DFT results

r²SCAN run on BO9Pr3W [P63, no. 173], T = 600 K finished: cubic anharmonic force as a percentage of the harmonic force at classical thermal displacements = 20, 4ph percentage of the scattering rate of heat-carrying modes = 15, tunnelling contribution as a percentage of thermal conductivity = 38